DFT results

compound; space group; method; result
Cl3Cs2GeI3; R3m, no. 160; HSE06; magnetic moment per atom 0.0 Bohr magnetons per atom
PtSiTa4; P4/mcc, no. 124; PBE; atomic volume 17 Å³ per atom